| crystal | space group | system | theory | remark | result |
|---|---|---|---|---|---|
| CH3N* → CH2N* + H* on the N-terminated ε-TaN(10-11) surface | - | - | rev-vdW-DF2 | this method missed its lab check | activation barrier from the adsorbed reactant 0.85 eV |
| gaseous MnI3 | - | name: manganese triiodide | binary-encounter-Bethe (BEB) theory on Hartree-Fock orbitals with an ωB97M-V threshold | not checked against measurements; its ionization threshold is unsure; Hartree-Fock's electronic state may differ from DFT's; spin-contaminated | total electron-impact ionization cross section at 10 eV 0.107 Å²; total electron-impact ionization cross section at 12 eV 1.74 Å²; total electron-impact ionization cross section at 15 eV 5.33 Å²; total electron-impact ionization cross section at 20 eV 9.98 Å²; total electron-impact ionization cross section at 30 eV 15.1 Å²; total electron-impact ionization cross section at 50 eV 17.9 Å² |
| methylated a-SiO2 (SiOCH model) with 2.8 Si-CH3 and 1.4 OH per nm² | - | H2 adsorbed on a full inhibitor layer of (dimethylamino)trimethylsilane (bound by SiMe3(NMe2) + H* → SiC3H9* + C2H7N; 0.7 per nm²), 1.45 nm² cell | r²SCAN+rVV10 | one patch of a glass that a learned potential made; the slab may have a lower form | change in the cell's dipole moment on adsorption (positive if its positive end points outward) 0.01 e Å; zero-point correction to the adsorption energy 0.03 eV; harmonic entropy of adsorption (250 °C, 1 bar) -44 J/(mol K) |
| neutral S atom interacting with a neutral In atom in vacuum | - | lowest electronic state found | scalar-relativistic r²SCAN | - | highest occupied orbital energy (1.3 Å apart) -4.42 eV; highest occupied orbital energy (1.4 Å apart) -4.75 eV; highest occupied orbital energy (1.5 Å apart) -5.08 eV; highest occupied orbital energy (1.6 Å apart) -5.40 eV; highest occupied orbital energy (1.8 Å apart) -5.91 eV; highest occupied orbital energy (2 Å apart) -6.28 eV |
| Al replacing Zr in the TiN(001)/m-ZrO2(010)/TiN(001) stack with 5.5 additional O per square nanometre | - | 8.4 Å from the electrode's outer plane at interface 1, in the monoclinic ZrO2, at a site bonded to 7 O, 9.2×10¹³ per cm² | r²SCAN | one site in one model | charge state at the electrode's Fermi level -1 e; number of Bader electrons that the electrode gains from the defect -0.35; Bader charge of the Al atom 2.60 e; length of the Al atom's shortest bond, to O 1.88 Å |
| gaseous Zn(Me-amd)2⁻ | - | doublet, rearranged, anion of: bis(N,N'-dimethylacetamidinato)zinc | ωB97X-D3(BJ) | the ion is at best metastable | zero-point energy 7.104 eV |
| amorphous W4N | - | - | r²SCAN | not checked against measurements; a learned potential made the glass | density 17.42 g/cm³; rough bulk modulus 300 GPa |
| a-In–Ga–Zn–O with cation ratio In:Ga:Zn = 5:1:6 | - | O atom (bonded to 2 In and 2 Zn; 3.80 Å from the defect) at an O vacancy holding two H (charge 0; as two H on metals; the missing O was bonded to 1 In and 3 Zn; nearest metals Zn at 1.9 Å, Zn at 1.9 Å, In at 2.1 Å, Zn at 2.2 Å and In at 3.6 Å) | r²SCAN | not checked against measurements; a learned potential made the glass; with the core hole its sign may differ | initial-state O 1s binding-energy shift (relative to its element's mean in the defect-free film) -0.26 eV; initial-state O 1s binding-energy shift (relative to the same atom without the defect) 0.01 eV |
| Os | P63/mmc | O trapped at a vacancy, vacancies in equilibrium, under 1 bar of O2, if no compound forms | RPBE on rescaled r²SCAN geometries | not checked against measurements | log10 of the solubility in O atoms per host atom (100 °C) -39.7; log10 of the solubility in O atoms per host atom (400 °C) -24.1; log10 of the solubility in O atoms per host atom (800 °C) -16.7 |
| outward diffusion of C at the Mo(110) surface | - | 1.8 C atoms/nm², from its most stable site up to 2.15 Å deep to that on the surface | BEEF-vdW + harmonic transition-state theory on rescaled rev-vdW-DF2 geometries and vibrations | - | log10 of the rate constant in s⁻¹ (200 °C) 2.7; log10 of the rate constant in s⁻¹ (300 °C) 4.5; log10 of the rate constant in s⁻¹ (400 °C) 5.8 |
| crystalline InP (F-43m) containing 6.25 Ge_P impurities per hundred P sites (1.2×10²¹ cm⁻³) | - | periodic array of neutral dopants, at the undoped r2SCAN+rVV10 lattice, no spin-orbit coupling | TASK on r²SCAN geometries | the same calculation in HSE06 missed its lab check; the mass is rough, as the band is strongly mixed | optical effective mass of the holes 0.505 m_e; unscreened plasma energy 1.83 eV |
| single Ru atom adsorbed on TiN(111) with a complete F overlayer at the bulk-continuation N sites | - | - | r²SCAN+rVV10 | an idealized termination | distance to the nearest F atom (at its lowest site) 2.10 Å; height above the clean surface's outermost atom (at its lowest site) 0.58 Å; Bader charge (at its lowest site) -0.05 e; magnitude of its Hirshfeld spin moment (at its lowest site) 0.00 μB |
| a-In–Ga–Zn–O with cation ratio In:Ga:Zn = 3:1:2 | - | Zn atom (bonded to 5 O; 3.76 Å from the defect) at an O vacancy holding one H (charge -1; as H on metal; the missing O was bonded to 2 In and 2 Zn; nearest metals In at 1.3 Å, In at 1.7 Å, In at 2.8 Å, Zn at 3.8 Å and Ga at 3.8 Å) | r²SCAN | such values missed their lab check; a learned potential made the glass; metals trap two of the electrons, and in HSE06 such forms are almost never as stable as charge +1 | quadrupole coupling C_Q of ⁶⁷Zn 9.2 MHz; field-gradient asymmetry η 0.67 |
| loss of neutral ZrCl3 on electron ionization of gaseous ZrCl3(OAc) to leave a rearranged OAc⁺ cation and 2 free electrons | - | - | PBE0-D3(BJ)//ωB97X-D3(BJ) | not checked against measurements | thermochemical threshold energy at 0 K 12.98 eV |
| rutile SnO2 | P42/mnm | F on O's site next to a vacancy of Sn, charge -3 | r²SCAN | - | Bader charge of Sn (one atom 4.7 Å from the defect's centre) 2.55 e |
| hydrogenated a-Si containing 10 atomic percent hydrogen (represented by H12Si108) | - | reaction Si-Si + H2O → Si-OH + H-Si of one molecule with one Si-Si bond, at one 2.37 Å bond picked as typical, with the attacked Si bonded to 4 Si, and the leaving Si to 4 Si at angles of 90°, 96° and 116° to the bond | rev-vdW-DF2 on r²SCAN+rVV10 geometries | barely checked against measurements; a learned potential made the glass; probably about 0.2 eV too low, to judge by coupled cluster on molecules; the highest of 2 saddles; a higher saddle may lie on the way | activation barrier (from the molecule's lowest state beside the bond) 1.18 eV |
| Sc:HfO2 in the antipolar Pbca phase, 12.5 cation% Sc, with compensating V_O on 3.12% of O sites | - | stress-free, one quasi-random Hf28Sc4O62 cell | r²SCAN+rVV10 | not checked against measurements | shortest edge of the pseudocubic cell 5.001 Å; middle edge of the pseudocubic cell 5.065 Å; longest edge of the pseudocubic cell 5.206 Å |
| gas-phase dissociative ionization e⁻ + InMe2(NHMe) → InMe2⁺ + NHMe + 2 e⁻ | - | - | PBE0-D3(BJ)//ωB97X-D3(BJ) | not checked against measurements | thermochemical threshold energy at 0 K 8.60 eV |
| a-SiBCN (8 at.% H, Si28B24N54C8H10 supercell) | - | one Ar atom | r²SCAN+rVV10 | not checked against measurements; the glass is a bond-switching model | barrier to permeation (highest point of the easiest path through the glass, relative to the free gas, median over 5 cells) 1.52 eV; barrier to permeation with zero-point energy (highest point of the easiest path through the glass, relative to the free gas, median over 5 cells) 1.54 eV |
| HN(CH3)2(ads) → CH3NHCH2(ads) + H(ads) on the Rh(111) surface | - | - | rev-vdW-DF2 | not checked against measurements | reaction energy (each species adsorbed separately) -0.16 eV |
| IrSi | Pnma | O trapped at a vacancy of Ir, O next to 2 Si and 1 Ir | r²SCAN | not checked against measurements | binding energy of interstitial O to the vacancy (positive if they attract, without zero-point energy) 2.37 eV; binding energy of interstitial O to the vacancy (positive if they attract, with zero-point energy) 2.37 eV |
| pristine W(110) | - | inhibitor layer of CF3COOH (bound by CF3COOH → C2OF3* + O* + ½ H2), 1.48 nm² cell | rev-vdW-DF2//r²SCAN+rVV10 | r2SCAN+rVV10 missed its lab check on layers' densities and losses; the first product reacted further | reaction energy per added molecule (from 0 to 0.7 per nm²) -4.06 eV; reaction energy per added molecule (from 0.7 to 1.3 per nm²) -4.18 eV; reaction energy per added molecule (from 1.3 to 2 per nm²) -3.98 eV; reaction energy per added molecule (from 2 to 2.7 per nm²) -3.32 eV; reaction energy per added molecule (from 2.7 to 3.4 per nm²) -3.21 eV; reaction energy per added molecule (from 3.4 to 4 per nm²) -1.94 eV |
| formation of the CFCl⁺/F⁻ ion pair in electron collisions with free CF2Cl molecules | - | - | r²SCAN-D4//ωB97X-D3(BJ) | not checked against measurements | thermochemical threshold energy at 0 K 10.79 eV |
| SiH4 on hydroxylated wurtzite ZnO(0001) (5.6 bridging OH/nm²) | - | coverage 0.92 per nm², intact | RPBE-D3//r²SCAN+rVV10 | not checked against measurements; the slab has an unscreened polarization field; at best metastable, as a reacted form is lower in r2SCAN+rVV10; a bond of the surface opens | adsorption energy (negative if bound) -0.76 eV |
| a-SiC:H with 42 at.% H (modeled as Si40C44H60) | - | one He atom, at one cell's bottleneck, in a ring of 12 Si and 12 C atoms, centred 1.6 Å from the nearest atom of the undisturbed glass, closest contact He to H 1.82 Å | transition-state theory on r²SCAN+rVV10 | not checked against measurements; the glass is a bond-switching model; uncertain by an order of magnitude or more; a real film may be far more permeable | log10 of the permeability in mol/(m s Pa) (that cell's, dilute gas, 25 °C) -24.5; log10 of the permeability in mol/(m s Pa) (that cell's, dilute gas, 200 °C) -20.4; log10 of the permeability in mol/(m s Pa) (that cell's, dilute gas, 400 °C) -18.3 |
| Re on Hf's site beside a vacancy of S in free-standing monolayer 1T-HfS2 | - | - | HSE06 | a hybrid suits the metal reservoir poorly; not checked against measurements | formation energy when neutral (from hcp Re, hcp Hf and α-S) 7.60 eV |
| reaction CH3CHF2(g) + e⁻ → CHF2CH2⁺(g, rearranged) + H⁻(g) + e⁻ | - | parent molecule: 1,1-difluoroethane | ωB97M-V//ωB97X-D3(BJ) | not checked against measurements | thermochemical threshold energy at 0 K 11.13 eV |
| bare RuAl(110) | - | C atom (bonded to 3 C, and to Ru of the surface) of intact adsorbed Ru(EtCp)2, coverage 1.00 per nm² | r²SCAN+rVV10 | partly dissociated, with a bond stretched by over 18%; at best metastable, as a reacted form is lower | shortest bond length C-C 1.43 Å; longest bond length C-C 1.50 Å; bond length C-Ru (to the surface) 2.35 Å; height above the adsorbate-free surface's top heavy atom 2.7 Å |
| monoclinic hafnium oxide | - | hydrogen interstitial complexed with an aluminum atom occupying a hafnium lattice site, charge -2, atom: Al with 6 O at 1.84 to 2.23 Å, part of the defect | HSE06 ΔSCF on r²SCAN geometries | such values missed their lab check, which had only other elements | core-level Al 2p binding-energy shift (relative to Al on Hf's site at charge -1) -0.41 eV |
| gaseous CH2FCN | - | name: fluoroacetonitrile | binary-encounter-Bethe (BEB) theory on Hartree-Fock orbitals with an ωB97M-V threshold | not checked against measurements; its ionization threshold is unsure | electron energy at the peak of the ionization cross section 96 eV |
| Ru(0001)-supported Fe6 cluster | - | unreacted with the surface | RPBE | the same calculation in r2SCAN+rVV10 missed its lab check; its magnetic state differs between methods | energy of the heaped or upright form less the flat-lying form 0.87 eV |
| aqueous H2O2 etch step on an oxidized Nb nitride surface (cluster NbO(OH)2-NHNbO(OH)2, Nb-N bond broken, O-O bond kept) | - | 3 further explicit waters, etchant at 1 mol/L, a path on which the metal first binds the new group | ωB97M-V/C-PCM//B3LYP-D4 | this method missed its lab check; includes the metal's uptake of water; the metal may hold too few waters; forms with a further bridge, which can be much lower, were left out | Gibbs energy of the reactant complex relative to the separated reactants (25 °C) -58.8 kJ/mol; Gibbs energy of the first transition state relative to the separated reactants (Nb-O forms, 25 °C) -61.8 kJ/mol; Gibbs energy of the first intermediate relative to the separated reactants (with the bond whole and a new group other than water on the metal, 25 °C) -78.3 kJ/mol; Gibbs energy of the second intermediate relative to the separated reactants (with the bond whole and a new group other than water on the metal, 25 °C) -46.8 kJ/mol; Gibbs energy of the product complex relative to the separated reactants (25 °C) -156.0 kJ/mol |